Calculated properties

With TASK, we obtain for NbS₂F₂ in P1̄, #2 a calculated Eg (direct) of 2.092 eV.
Calculations on ZrSn₂S₅Se in P3m1, #156 with MACE-MPA-0+D3(BJ) (machine-learned potential) yield a lowest zone-centre optic mode frequency (negative when imaginary) of 25.12 1/cm.